DFT results

amorphous HfO2 film surface with an areal OH density of 6.7/nm², trichloro(cyclopentadienyl)hafnium adsorbed on a full inhibitor layer of aniline (bound by aniline + OH* → C6H6N* + H2O; 4.2 per nm²), less one molecule per cell,, A = 1.19 nm², P = 10 Pa by transition-state theory on ωB97M-V//r2SCAN+rVV10 (remark: not checked against measurements; one patch of a glass that a learned potential made; with estimated vibrations) => log10 of the equilibrium fractional coverage by the intact molecule, ignoring reactions (250 °C) -5.6
methylated amorphous SiO2 (a model of SiOCH), with 2.8 Si-CH3 and 1.4 OH per nm², bis(cyclopentadienyl)nickel adsorbed on a full inhibitor layer of (dimethylamino)trimethylsilane (bound by SiMe3(NMe2) + H* → SiC3H9* + C2H7N; 0.7 per nm²), 1.45 nm² cell, gas at 10 Pa by transition-state theory on optB88-vdW//r2SCAN+rVV10 (remark: not checked against measurements; one patch of a glass that a learned potential made; the slab may have a lower form; with estimated vibrations) => log10 of the equilibrium fractional coverage by the intact molecule, ignoring reactions (250 °C) -5.7
clean TiN(100) surface, H2 adsorbed on a full inhibitor layer of pivalic acid (bound by tBuCOOH → C5H9O2* + ½ H2; 3.9 per nm²), A = 1.78 nm², P = 10 Pa by transition-state theory on rev-vdW-DF2//r2SCAN+rVV10 (remark: r2SCAN+rVV10 missed its lab check on layers' densities and losses; the reference surface relaxed to a lower form) => log10 of the equilibrium fractional coverage by the intact molecule, ignoring reactions (250 °C) -8.3
bare Ru(0001), HfCl4 adsorbed on a full inhibitor layer of 1,3-diisopropylimidazol-2-ylidene (bound by IiPr → C9H15N2* + ½ H2; 1.9 per nm²), 1.57 nm² cell, gas at 10 Pa by transition-state theory on rev-vdW-DF2//r2SCAN+rVV10 (remark: not checked against measurements; with estimated vibrations) => log10 of the equilibrium fractional coverage by the intact molecule, ignoring reactions (250 °C) -9.4
disordered RuO2 adlayer on Ru(0001) with surface OH coverage of 3.8 per nm² (model of native RuOx on Ru), dimethylbis(methylcyclopentadienyl)hafnium adsorbed, A = 1.57 nm², P = 10 Pa by transition-state theory on optB88-vdW//r2SCAN+rVV10 (remark: not checked against measurements; its electronic state is in doubt; one patch of a glass that a learned potential made) => log10 of the equilibrium fractional coverage by the intact molecule, ignoring reactions (250 °C) -3.6
clean W(110), tris(dimethylamino)silane adsorbed on a full inhibitor layer of butanethiol (bound by BuSH → C4H9S* + ½ H2; 6.1 per nm²), less one molecule per cell,, A = 1.48 nm², P = 10 Pa by transition-state theory on r2SCAN+rVV10 (remark: not checked against measurements; the reference layer relaxed to a lower form; with estimated vibrations) => log10 of the equilibrium fractional coverage by the intact molecule, ignoring reactions (250 °C) -10.0
amorphous Al2O3 with 7.2 F per nm², bis(ethylcyclopentadienyl)ruthenium adsorbed on a full inhibitor layer of (dimethylamino)trimethylsilane (bound by SiMe3(NMe2) → SiMe3(NMe2)*; 0.9 per nm²), 1.11 nm² cell, gas at 10 Pa by transition-state theory on r2SCAN+rVV10 (remark: not checked against measurements; crowded by its periodic images; one patch of a glass that a learned potential made; the slab has a lower form; with estimated vibrations) => log10 of the equilibrium fractional coverage by the intact molecule, ignoring reactions (250 °C) -5.2
clean Cu(111), Co(CO)3(NO) adsorbed on a full inhibitor layer of butanethiol (bound by BuSH → C4H9S* + ½ H2; 6.1 per nm²), A = 1.48 nm², P = 10 Pa by transition-state theory on optB88-vdW//r2SCAN+rVV10 (remark: not checked against measurements; with estimated vibrations) => log10 of the equilibrium fractional coverage by the intact molecule, ignoring reactions (250 °C) -9.3
clean Mo(110), Mo(CO)6 adsorbed on a full inhibitor layer of 2,2,6,6-tetramethyl-3,5-heptanedione (enol) (bound by Hthd → C11H19O2* + ½ H2; 1.3 per nm²), A = 1.54 nm², P = 10 Pa by transition-state theory on optB88-vdW//r2SCAN+rVV10 (remark: not checked against measurements; it binds more strongly between the inhibitors; with estimated vibrations) => log10 of the equilibrium fractional coverage by the intact molecule, ignoring reactions (250 °C) -9.8
model native oxide of W: a-WO3, 4.1 OH nm⁻², tetrakis(dimethylamido)hafnium adsorbed on a full inhibitor layer of 3-hexyne (bound by hexyne + H* → C6H11*; 2.7 per nm²), A = 1.46 nm², P = 10 Pa by transition-state theory on HSE06-D3(BJ)//r2SCAN+rVV10 (remark: not checked against measurements; a structure isn't fully relaxed; one patch of a glass that a learned potential made; with estimated vibrations) => log10 of the equilibrium fractional coverage by the intact molecule, ignoring reactions (250 °C) -9.3
wurtzite CoO(0001) with 5.7 bridging OH per nm² (a model of cobalt's native oxide), bis(ethylcyclopentadienyl)ruthenium adsorbed on a full inhibitor layer of butylphosphonic acid (bound by BuPO3H2 → PC4H10O3* + H*; 2.8 per nm²), 1.40 nm² cell, gas at 10 Pa by transition-state theory on optB88-vdW//r2SCAN+rVV10 (remark: not checked against measurements; this method nearly closes the oxide's gap; with estimated vibrations) => log10 of the equilibrium fractional coverage by the intact molecule, ignoring reactions (250 °C) -2.7
bare C54-TiSi2(001), HfCl4 adsorbed on a full inhibitor layer of pyridine (bound by pyridine → C5H4N* + H*; 3.8 per nm²), less one molecule per cell,, 1.57 nm² cell, gas at 10 Pa by transition-state theory on optB88-vdW//r2SCAN+rVV10 (remark: not checked against measurements; the slab has a lower form; with estimated vibrations) => log10 of the equilibrium fractional coverage by the intact molecule, ignoring reactions (250 °C) 0.0
amorphous MoO3 slab with a surface OH density of 4.1 per nm², modeling the native oxide on molybdenum, bis(ethylcyclopentadienyl)ruthenium adsorbed on a full inhibitor layer of ethanol (bound by EtOH + OH* → C2H5O* + H2O; 3.4 per nm²), less one molecule per cell,, A = 1.46 nm², P = 10 Pa by transition-state theory on HSE06-D3(BJ)//r2SCAN+rVV10 (remark: not checked against measurements; one patch of a glass that a learned potential made; the adsorbed precursor is ionized, so this holds only at about one per cell; with estimated vibrations) => log10 of the equilibrium fractional coverage by the intact molecule, ignoring reactions (250 °C) -2.8
hydroxylated m-ZrO2(-111), bridging OH coverage 4.5 nm⁻², H2 adsorbed on a full inhibitor layer of ethanol (bound by EtOH + OH* → C2H5O* + H2O; 4.5 per nm²), A = 1.33 nm², P = 10 Pa by transition-state theory on r2SCAN+rVV10 (remark: this method missed its lab check on layers' densities and losses) => log10 of the equilibrium fractional coverage by the intact molecule, ignoring reactions (250 °C) -8.1